Calculated properties

With r2SCAN meta-GGA, we obtain for Cs2PbZn2Te4 (C2/m) a G_H of 12.97 GPa, an E_Hill of 32.45 GPa, a Poisson's ratio (Hill) of 0.251, a polycrystalline longitudinal sound velocity of 2.655 km/s and a transverse elastic wave velocity in the polycrystal of 1.530 km/s.
With EAM (force field), we obtain for CuNiMg2 (Fm-3m) a volume of 16.9 Å3/atom.
Calculations on CdAg2GeSe4 (I-4) with PET-MAD-S 1.6 (machine-learned potential) yield a volume of 26.4 Å3/atom.
With HSE06 hybrid DFT, we obtain for Sn3TiC4 (P3m1) a theoretical lowest direct bandgap of 2.560 eV.
With r2SCAN+SOC, we obtain for YZrAl6 (P-6m2) an enthalpy of formation of -0.45 eV/atom.
With DFT-LDA, we obtain for SnGaCo (F-43m) a volume of 16.2 Å3/atom.
With MACE-MPA-0+D3(BJ) (machine-learned potential), we obtain for Mg2HgS2Se (R3m) a volume of 24.7 Å3/atom.
Calculations on Cd2Ca3SrO6 (C2) with DFT (PBEsol) yield a bulk modulus B of 117 GPa.
Calculations on dihafnium silicide (I4/mcm) with HSE12s yield a DOS within ~0.2 eV of E_F of 0.275 states/eV per atom.
Calculations on LiKB2O4 (I-4) with DFT (PBEsol) yield a ⟨ε_∞⟩ of 3.047, a polarization-averaged long-wavelength refractive index of 1.745 and a signed birefringence (n_ε − n_ω) of -0.011.
Calculations on nickel tungsten oxide (P2/c) (+2% biaxial strain in (001), no Poisson relaxation) with PBEsol+U (remark: not the ground state) yield a total magnetic moment per atom of 0.33 μB/atom.
With HSE06 hybrid DFT, we obtain for Al2CuW (P4/mmm) a theoretical bandgap of 0.00 eV.
With DFT (PBEsol), we obtain for ordered Sn0.5Ge0.5 (P63mc) a theoretical bandgap of 0.00 eV.
With HSE06 hybrid DFT, we obtain for NiAs-type baria (under biaxial strain of -3% in the (11-20) plane) a strain perpendicular to the (11-20) plane of 2.901 %.
Calculations on CuSr2S3 (Immm) with r2SCAN+SOC yield a DOS within ~0.2 eV of E_F of 0.112 states/eV per atom.
Calculations on AlGa2InP4 (C2/m) with DFT-LDA yield an enthalpy of formation of -0.07 eV/atom.